r2SCAN+rVV10 gives amorphous Sb–Te–Se (27 at.% Sb, 35 at.% Te and 38 at.% Se) (remark: a learned potential made the glass) a harmonic heat capacity (100 K) of 0.188 J/(g K), a harmonic heat capacity (150 K) of 0.209 J/(g K), a harmonic heat capacity (200 K) of 0.218 J/(g K), a harmonic heat capacity (250 K) of 0.223 J/(g K), a harmonic heat capacity (300 K) of 0.226 J/(g K) and a harmonic heat capacity (400 K) of 0.228 J/(g K).
r²SCAN gives amorphous Fe–Zr–P (68 at.% Fe, 20 at.% Zr and 12 at.% P) (remark: a learned potential made the glass) a harmonic heat capacity (500 K) of 0.404 J/(g K) and a harmonic heat capacity (600 K) of 0.407 J/(g K).